Crystal	Symmetry	Case	Method	Remark	Isotropic component of the aluminum-27 hyperfine interaction [MHz]	b(²⁷Al) = (A∥ − A_iso)/2 [MHz]
wurtzite AlN	P63mc	Ga on Al's site next to interstitial H, charge 0, spin 1/2, about Cs symmetry, nucleus: Al with 4 N at 1.90 to 1.92 Å and 1 H at 1.97 Å, 1.97 Å from the atom with the most spin, mean of 2 alike	r²SCAN on HSE06 geometries	this charge is never the stable one; the isotropic part lacks core polarization	-10.4	1.14
θ-Al2O3	C2/m	Hf on Al's site next to interstitial H, charge -1, spin 1/2, on the Al site with 6 O at a mean 1.93 Å, about Cs symmetry, nucleus: Al with 4 O at 1.77 to 1.86 Å, 2.88 Å from the atom with the most spin	PBEsol on HSE06 geometries	the isotropic part lacks core polarization	217	15.5